Calculations on an O atom (bonded to 1 In, 1 Ga and 1 Zn; 3.74 Å from the defect) at interstitial H (charge +1; as a hydroxyl; nearest metals Ga at 2.4 Å, Ga at 2.6 Å, In at 2.7 Å, In at 2.8 Å and Ga at 2.9 Å) in amorphous InGaZnO4 (cooled at 270 K/ps) with r2SCAN (remark: such values missed their lab check; a learned potential made the glass) yield an electric quadrupole coupling constant C_Q of the O-17 nucleus of 5.59 MHz and a quadrupole asymmetry parameter η of 0.35.
Calculations on an O atom (bonded to 2 Ga and 1 Zn at 1.85 to 2.06 Å) in amorphous In-Ga-Zn oxide (In:Ga:Zn = 1:1:2) (defect-free, quenched sample 3) with r²SCAN with semicore states (remark: such values missed their lab check; a learned potential made the glass) yield an electric quadrupole coupling constant C_Q of the O-17 nucleus of 1.71 MHz.
Calculations on an O atom (bonded to 2 In and 2 Zn at 2.08 to 2.12 Å) in a-InZnO (In:Zn = 1:3) (quenched structure 2, no defects) with HSE06 on r²SCAN geometries (remark: such values missed their lab check; a learned potential made the glass) yield an electric quadrupole coupling constant C_Q of the O-17 nucleus of 3.58 MHz.
With LAK on r²SCAN geometries, we obtain for an O atom (bonded to 1 In and 3 Zn at 1.97 to 2.18 Å) in amorphous phase of In-Ga-Zn-O with 5:1:6 cation stoichiometry (quenched structure 2, no defects) (remark: such values missed their lab check; a learned potential made the glass) an electric quadrupole coupling constant C_Q of the O-17 nucleus of 1.39 MHz.